Simulation summary

triclinic Ru₂Gd₃CaLi₂O₁₂ (P1, no. 1), element: Ru by r2SCAN, calibrated → ⁹⁹Ru Mössbauer IS 0.20 mm/s